[DFT (PBE)] Al2LuLaO6 (R3), +1% biaxial strain in the (0001) plane: volume = 11 Å^3/atom
[DFT (PBEsol)] CeBaNaPO6 (F-43m): volume = 13 Å^3/atom
[mBJ] SnBi2PbO6 (R32), at 5 GPa: computed min. direct gap = 1.575 eV
[PET-OMAD-S (machine-learned potential)] Ta4HfC5 (C2/m): enthalpy of formation = -0.8 eV/atom
[DFT (PBEsol)] manganese silicon nitride (MnSiN2) (Pna21): directional harmonic mean hole mass ⟨1/mh*⟩⁻¹ = 1.202 m₀, largest atomic spin magnetic moment = 3.906 Bohr magnetons
[DFT (PBEsol)] InNiPtMn (F-43m): cell length a = 6.175 angstrom, ρ = 11.95 g/cc, average nearest-neighbor distance = 2.674 angstrom
[rVV10] AlB3N4 (Amm2): CBM effective mass = 0.90 m₀
[DFT (PBEsol)] Hf2LaNaO6 (I-42m), +2% uniaxial strain along [001], other dimensions held (remark: doubtful): CBM effective mass = 1.56 m₀